Computed values

ZrGa2 (space group Cmmm) was studied in r2SCAN, where its net spin moment equals 0.00 μB per atom.